{"compound": "SrCuF4", "space_group": "I4/mcm", "system": "S substituting for F, 1 in 16", "method": "B1WC", "remark": "doubtful", "calculated width of the largest electronic gap close to EF [eV]": 2.394, "calculated occupied-unoccupied gap [eV]": 1.621, "total spin magnetic moment of the cell [Bohr magnetons]": 1, "largest on-site spin moment [Bohr magnetons]": 0.896}
{"compound": "In2Al5AsSb6", "space_group": "#44", "system": "neutral As on the In site (As_In) (next to 2 As and 2 Sb), 28-atom supercell, referenced to the pure elements", "method": "HSE", "energy of formation [eV]": 1.79}
{"compound": "cadmium gallium oxide (CdGa2O4)", "space_group": "#111", "system": "Si-for-Ga substitution (Si_Ga), sublattice concentration 1/8", "method": "r²SCAN", "lattice parameter c [Å]": 5.275, "average distance from the dopant site to its 4 nearest neighbors [Å]": 1.648, "relative change in volume per atom [%]": -0.279}
{"compound": "ScGaAl2O6", "space_group": "#164", "system": "Cl-for-O substitution (Cl_O) (next to 1 Al and 3 Ga), 16.7% Cl-doped", "method": "GGA-PBEsol", "remark": "doubtful: the moment doesn't fit the electron count, so bands are partly filled on this k-mesh", "total spin magnetic moment of the cell [Bohr magnetons]": 0.523, "largest on-site spin moment [Bohr magnetons]": 0.220}